First-principles data

Formula	Space group	Case	Functional	Remark	Result
vanadium silicide VSi2	P6222, hexagonal	oxygen trapped by the vanadium vacancy, oxygen absorbed from gaseous O2 at a site bordered by 3 Si, counting the cost of creating the vacancy by moving one V to its elemental phase	r²SCAN	not checked against measurements	solution energy (without zero-point energy) 1.65 eV; solution energy (with zero-point energy) 1.68 eV
RuTi intermetallic	Pm-3m, cubic	K substitutional on Ru	PBEsol on r²SCAN geometries	not checked against measurements	solution energy (against bulk K and bulk Ru) 7.34 eV
excess Ir atom dissolved in P-doped SiO2 glass with P:Si of 1:8	-	charge state q = 0, lowest-energy site per supercell, averaged over supercells	r²SCAN	not checked against measurements; the glass is a bond-switching model	solution energy (against bulk Ir) 4.08 eV; solution energy (against a free Ir atom) -3.02 eV
Ru_i in a-SiCN:H ([H] = 21 at.%)	-	charge q = +3, EF − E_VBM = Eg/2, mean of the per-cell minimum-energy sites	r²SCAN+rVV10 on r²SCAN geometries	not checked against measurements; the glass is a bond-switching model; charge or spin leaves the guest in some cells; the guest binds to a flaw of the glass in some cells; the glass settled further in some cells	solution energy (against bulk Ru) 5.68 eV; solution energy (against a free Ru atom) -0.99 eV
ScAl intermetallic	Pm-3m, cubic	Be substitutional on Sc	RPBE on r²SCAN geometries	not checked against measurements; may not be converged with the cell's size	solution energy (against bulk Be and bulk Sc) 1.52 eV
an extra Pd atom in amorphous HfO2	-	charge +1, Fermi level at mid-gap, mean over cells' lowest sites	HSE06 on r²SCAN geometries	not checked against measurements; a learned potential made the glass; the glass settled further in some cells	solution energy (against a free Pd atom) -1.48 eV
an extra Ru atom in amorphous Y2O3	-	charge -1, Fermi level at mid-gap, mean over cells' lowest sites	PBEsol on r²SCAN geometries	not checked against measurements; a learned potential made the glass; charge or spin leaves the guest in some cells; the glass settled further in some cells	solution energy (against bulk Ru) 4.88 eV; solution energy (against a free Ru atom) -2.89 eV
Ni2Al3	P-3m1	Sn on Al's site, the lowest of the inequivalent sites, rich limits set by the pure elements or spontaneous vacancies, ignoring other compounds	optB86b-vdW on r²SCAN geometries	not checked against measurements	solution energy (Ni-rich, Sn from bulk Sn) -0.28 eV; solution energy (Al-rich, Sn from bulk Sn) 0.75 eV
tantalum nitride Ta4N3	I4/mmm, tetragonal	interstitial Ga atom, rock-salt (B1) derivative with ordered vacancies	RPBE on r²SCAN geometries	not checked against measurements	solution energy (against bulk Ga) 4.55 eV
tantalum nitride Ta4N5	I4/m, tetragonal	V_N–F complex, lowest-energy V_N site, F coordination: 4 Ta + 12 N, incl. E_f(V_N), μ_F from HF with H2 released, μ_N from pure N	r²SCAN	not checked against measurements	solution energy (without zero-point energy) 2.49 eV; solution energy (with zero-point energy) 2.42 eV
Ti2CN	I41/amd, tetragonal	Au substitutional on N, ordered phase of the alloy	optB86b-vdW on r²SCAN geometries	not checked against measurements	solution energy (against bulk Au and N2) 7.39 eV
TiSi2	Fddd	Re on Ti's site	optB86b-vdW on r²SCAN geometries	not checked against measurements	solution energy (against bulk Re and bulk Ti) 0.55 eV